According to r²SCAN+rVV10, the band of the C-H stretch of CH bonded to two C and Hf (5 modes per cell) at the reacting site after the step O-H* + (O)2Hf(C5H5)(NMe2)* → (O)3Hf(C5H5)* + HNMe2 (earlier: HfCp(NMe2)3 binds at O-H and loses NMe2 as HNMe2, then the grafted group loses NMe2 as HNMe2 to another O-H) on a-SiO₂ with 4.1 surface OH sites per nm² (supercell cross-section 1.5 nm²) (remark: such values missed their lab check in r2SCAN+rVV10; one small patch, and a learned potential made the glass; the product may have lower forms) has a harmonic freq. (intensity-weighted avg.) of 3228 1/cm, an anharmonic wavenumber estimated from a Morse potential of 3104 1/cm and a harmonic wavenumber after deuteration (H → D) of 2396 1/cm. At the r2SCAN level, Alᵢ in wurtzite AlN in P6₃mc, No. 186 (charge +3, Cs symmetry, local vibrational mode: the 2nd highest of 2, mostly of atoms other than the defect's Al, in a phonon gap) (remark: its lab check passed, but had no case like this) shows a harmonic vibrational frequency of 604 1/cm. At the r²SCAN+rVV10 level, the band of the antisymmetric Si-H stretch of SiH3 bonded to Si (one mode per cell) at the reacting site after the step Si2H6(g) → Si2H5* + H* (at two bonded surface atoms (bare Si and bare Ge)) on otherwise H-covered Si(110) (1.3 nm² cell) (remark: the product may have lower forms) shows a harmonic frequency of 2226 1/cm, an anharmonic wavenumber estimated from a Morse potential of 2149 1/cm and a harmonic wavenumber after deuteration (H → D) of 1609 1/cm. According to PBEsol, the band of the rock of NH2 bonded to Hf and Si (mixed with the twist of NH2 bonded to Hf and Si; one mode per cell) at the reacting site after the step N-H* + HfI4 → N-HfI3* + HI on β-Si₃N₄(0001) functionalized with NH₂ at 6.0/nm² and NH at 6.0/nm² (supercell cross-section 1.5 nm²) (remark: such values missed their lab check in r2SCAN+rVV10; the product may have lower forms; less sure, as it couples to atoms that were held) has a harmonic frequency of 682 1/cm. According to RPBE at r²SCAN's lattice, N on As's site next to Te on As's site in zinc-blende GaAs in F-43m (charge +1, Cs symmetry, local vibrational mode: the 3rd highest of 3) has a harmonic frequency calculated in the 64-atom host supercell with one k-point of 428 1/cm. At the HSE06 at r²SCAN's lattice level, Na_{Ga} in hexagonal GaN (charge -2, C3v symmetry, local vibrational mode: the highest of 7, mostly of atoms other than the defect's Na, 2-fold degenerate) (remark: may lie within the host's longitudinal optical band) shows a harmonic vibrational frequency of 788 1/cm. At the rev-vdW-DF2 level, the band of the C-H stretch of CH2 bonded to two Mo and N (the higher in wavenumber of 2 such; one mode per cell) at the reacting site after the step NMe2* → MeN=CH2* + H* (earlier: NMe2 is adsorbed alone) on clean Mo(110) (supercell cross-section 1.1 nm²) (remark: such values missed their lab check in r2SCAN+rVV10; the product may have lower forms) shows a harmonic frequency of 2905 1/cm. According to r²SCAN+rVV10, the band of the antisymmetric deformation of CH3 bonded to C (mixed with the C-O stretch of O bonded to C and Ru; bend of CH bonded to two C and Ru; the 2nd highest in wavenumber of 3 such; one mode per cell) at the reacting site after the step Cu(acac)2 → Cu(acac)* + acac* on clean Ru(0001) (supercell cross-section 1.0 nm²) (remark: such values missed their lab check in r2SCAN+rVV10; the product may have lower forms) has a harmonic frequency of 1402 1/cm. According to r2SCAN, B_{C}-Al_{Si} in 4H-SiC in P6₃mc, No. 186 (4H polytype, charge +4, C3v symmetry, local vibrational mode: the 2nd highest of 2, mostly of atoms other than the defect's B, in a phonon gap) (remark: its lab check passed, but had no case like this) has a harmonic vibrational frequency of 672 1/cm. According to RPBE at r²SCAN's lattice, P_{Te}-As_{Te} in sphalerite-type CdTe (charge +2, C1 symmetry, local vibrational mode: the 3rd highest of 5 found about its light atoms) (remark: the defect has a further local mode, which wasn't calculated) has a harmonic frequency calculated in the 64-atom host supercell with one k-point of 279 1/cm. At the r2SCAN level, Si_{In}-Mg_{In} in zinc-blende InP in F4̄3m, No. 216 (charge 0, Cs symmetry, local vibrational mode: the 12th highest of 12 found about its light atoms, in a phonon gap) (remark: its lab check passed, but had no case like this; further local modes may be missing) shows a harmonic vibrational frequency of 201 1/cm, an ω_harm (defect ²⁸Si → ³⁰Si) of 201 1/cm and a harmonic wavenumber ν̃ of the ²⁶Mg-labelled defect (²⁶Mg replacing ²⁴Mg) of 199 1/cm. According to rev-vdW-DF2, the band of the symmetric Rh-C stretch of C bonded to O and three Rh (mixed with the motion of the slab's own bonds; one mode per cell) at the reacting site after the step Ni(CO)4 → Ni(CO)3* + CO* on clean Rh(111) (supercell cross-section 1.0 nm²) (remark: such values missed their lab check in r2SCAN+rVV10; the product may have lower forms) has a harmonic frequency of 376 1/cm. At the r2SCAN level, V_{W}-C_{S} in tungstenite (WS₂) in P6₃/mmc, No. 194 (2H polytype, at the measured lattice, charge 0, C1 symmetry, local vibrational mode: the 3rd highest of 6) shows a harmonic vibrational frequency of 502 1/cm, a harmonic frequency with ¹³C substituted for ¹²C at the defect C atom of 487 1/cm and a vibrational frequency in the harmonic approximation with one sulfur-32 atom 1.79 Å from the defect's carbon replaced by sulfur-34 of 500 1/cm. According to PBEsol, the band of the bend of OH bonded to Ga and In (mixed with the scissor of SiH2 bonded to two O; the 2nd highest in wavenumber of 5 such; one mode per cell) at the reacting site after the step O-SiH2(NEt2)* + H2O → O-SiH2(OH)* + HNEt2 (earlier: SiH2(NEt2)2 binds at O-H and loses NEt2 as HNEt2) on a-InGaZnO₄ with 6.9 surface OH sites per nm² (supercell cross-section 1.2 nm²) (remark: such values missed their lab check in r2SCAN+rVV10; one small patch, and a learned potential made the glass; the product may have lower forms) has a harmonic frequency of 928 1/cm. At the r²SCAN+rVV10 level, the band of the antisymmetric Ru-C stretch of CH bonded to two C and Ru (one mode per cell) at the reacting site after the step O-H* + Ru(EtCp)(dmpd) → O-Ru(EtCp)* + Hdmpd (dmpd = 2,4-dimethylpentadienyl) on hydroxylated monoclinic HfO2(-111), with 2.3 terminal OH and 2.3 bridging OH per nm² (1.3 nm² cell) (remark: such values missed their lab check in r2SCAN+rVV10; the product may have lower forms) shows a harmonic frequency of 476 1/cm and a harmonic wavenumber after deuteration (H → D) of 442 1/cm. At the PBEsol level, the band of the antisymmetric Mo-F stretch of F bonded to Ir and Mo (one mode per cell) at the reacting site after the step MoF6 → MoF5* + F* on bare Ir(111) (1.0 nm² cell) (remark: such values missed their lab check in r2SCAN+rVV10; the product may have lower forms) shows a harmonic frequency of 334 1/cm. At the r2SCAN level, O_{As}-C_{As} in zinc-blende AlAs in F4̄3m, No. 216 (charge 0, Cs symmetry, local vibrational mode: the 2nd highest of 12 found about its light atoms) (remark: further local modes may be missing) shows a harmonic vibrational frequency of 602 1/cm, a harmonic frequency calculated in the 64-atom host supercell with one k-point of 609 1/cm and a harmonic frequency with ¹³C substituted for ¹²C at the defect C atom of 583 1/cm. At the r2SCAN level, Zn_{In}-N_{O} in bixbyite In₂O₃ (charge +4, C1 symmetry, local vibrational mode: the highest of 4 found about its light atoms) (remark: its lab check passed, but had no case like this; the defect has a further local mode, which wasn't calculated) shows a harmonic vibrational frequency of 1339 1/cm, a localised-mode wavenumber in the harmonic approximation for ¹⁵N rather than ¹⁴N on the defect's N site of 1316 1/cm and a harmonic vibrational frequency with ¹⁸O substituted for ¹⁶O at an O site 1.25 Å from the defect N atom of 1316 1/cm. At the r²SCAN+rVV10 level, the band of the Mo-F stretch of F bonded to Al and Mo (mixed with the Al-F stretch of F bonded to Al and Mo; the highest in wavenumber of 3 such; one mode per cell) at the reacting site after the step MoF6 → MoF5* + F* on clean Al(111) (supercell cross-section 1.1 nm²) (remark: such values missed their lab check in r2SCAN+rVV10; the product may have lower forms) shows a harmonic frequency of 416 1/cm. According to r2SCAN, C on Al's site next to C on O's site in α-Al2O3 in R-3c (charge 0, C1 symmetry, local vibrational mode: the 3rd highest of 3) (remark: its lab check passed, but had no case like this) has a harmonic vibrational frequency of 973 1/cm and a harmonic wavenumber for ¹²C → ¹³C isotopic substitution at both C sites of the defect of 958 1/cm. At the PBEsol level, the band of the bend of OH bonded to three Mg (the 2nd highest in wavenumber of 4 such; one mode per cell) at the reacting site after the step O-H* + Hf(NMe2)4 → O-Hf(NMe2)3* + HNMe2 on hydroxylated MgO(111), with 13.1 bridging OH per nm² (0.9 nm² cell) (remark: such values missed their lab check in r2SCAN+rVV10; the product may have lower forms) shows a harmonic frequency of 892 1/cm.